Simulation summary

YMg3V4O12 (No. 1) by r2SCAN meta-GGA => ΔE_f -2.88 eV/atom
Al5Sb3Te3 (No. 8) by the study of doping limits (r²SCAN, against HSE06's band edges) => p-type doping limit relative to the valence band maximum 0.73 eV, n-type Fermi-level pinning position below the conduction band edge 0.30 eV
BeGeAs2 (No. 122), (1 1 0) face by the study of adsorption in HSE06 (starting from r²SCAN's structures) => ΔE_S* (HSE06) -0.15 eV
InGeSe3 (P-31m), interstitial Cu by the study of a defect in DD-RSH-CAM (with r²SCAN+rVV10's lattice and size correction) => DD-RSH-CAM depth of the defect's deepest level from the nearer band edge 0.45 eV
Zn3TeS2 (Cc) by r2SCAN meta-GGA (remark: no self-trapped carrier was found) => self-trapping energy E_ST of a hole 0.00 eV
SrMg8Cd3S12 (No. 1) by r²SCANh => calculated E_g^dir 3.74 eV, calculated band-gap energy (incl. SOC) 3.73 eV, calculated density 2.88 g/cc, decomposition energy (negative if stable) 64 meV per atom
Sr2Bi2S5 (No. 62) by HSE06+D3 => calculated E_g^dir 1.83 eV, calculated band-gap energy (incl. SOC) 1.30 eV, calculated density 5.62 g/cc, decomposition energy (negative if stable) 18 meV per atom
lithium diselenide (No. 2) by HSE06 hybrid DFT => total magnetic moment per atom 0.00 μB per atom
Ba2VS4 (No. 62) by r²SCAN+rVV10 => largest site-resolved magnetic moment 0.86 Bohr magnetons, J_s 0.06 T, absolute DOS spin polarization at E_F 100 %, lowest energy among non-FM spin configurations, referenced to FM 8 meV per magnetic atom
ZrGeSi (No. 63) by r2SCAN meta-GGA => calculated density 6.07 g/cc, decomposition energy (negative if stable) 6 meV per atom, E_coh 5.39 eV/atom, density of states at the Fermi level 0.20 per eV per atom
BiCuS2 (No. 62) by the study of doping limits (r²SCAN+rVV10, against HSE06's band edges) => n-type Fermi-level pinning position below the conduction band edge 0.31 eV, p-type doping limit relative to the valence band maximum 0.06 eV
YAl31C16Se8S8 (No. 1) by r2SCAN meta-GGA => V/N 16.1 Å3/atom